Computed values

LiBaBi (P63/mmc) by HSE06 hybrid DFT => ΔH_f -1.00 eV atom⁻¹
Lu₃GaO₆ (R3̄, rhombohedral) by HSE06 hybrid DFT => calculated electronic band gap 5.59 eV
Gd4N2S3 (C2/m) by r2SCAN meta-GGA => atomic volume 21.9 Å³ per atom
PbMn₂V₂O₈(OH)₂ (C2/m, monoclinic) by r2SCAN+rVV10 => atomic volume 11.5 Å³ per atom
Sr4Ru3O12 (R-3) by r2SCAN meta-GGA => maximum magnetic moment on an individual atom 1.41 Bohr magnetons, magnetisation μ_0M 0.10 T, abs(P(E_F)) 100 %, energy of the lowest non-ferromagnetic order relative to the ferromagnetic state -89 meV per magnetic atom
CaFe₂O₄ (Pna2₁, orthorhombic) by r2SCAN+U => maximum magnetic moment on an individual atom 3.70 Bohr magnetons, magnetisation μ_0M 0.00 T, energy of the lowest non-ferromagnetic order relative to the ferromagnetic state -287 meV per magnetic atom [observed: CaFe2O4 (Pnma): ordered moment = 4 μB (for Fe, 4.2 K)]
CaRu₄O₈ (I4/m, tetragonal) by r2SCAN meta-GGA => atomic volume 10.5 Å³ per atom
SnIrS (Pca21) by r2SCAN+rVV10 => net magnetic moment μ 0.00 Bohr magnetons per atom
TiMnCo₂Sb₂ (P4̄m2, tetragonal) by DFT (PBE) => net magnetic moment μ 0.50 Bohr magnetons per atom
EuAg2Si2 (I4/mmm) by r2SCAN meta-GGA => K_0 85 GPa
Al₂VO₄ (P4₁22, tetragonal) by r2SCAN meta-GGA => ΔH_f -2.99 eV atom⁻¹
LuAgSn₂ (P4/mmm, tetragonal) by r2SCAN meta-GGA => net magnetic moment μ 0.00 Bohr magnetons per atom
Sr(OCN)2 (Fdd2) by DFT (PBE) => atomic volume 15.4 Å³ per atom
CsZn2(BO3)F2 (P321) by r2SCAN+rVV10 => ΔH_f -2.39 eV atom⁻¹
RbGaBr₄ (Pnma, orthorhombic) by HSEsol => calculated electronic band gap 4.66 eV
SrCaFe₂O₅ (Pmc2₁, orthorhombic) by r2SCAN meta-GGA => net magnetic moment μ 0.00 Bohr magnetons per atom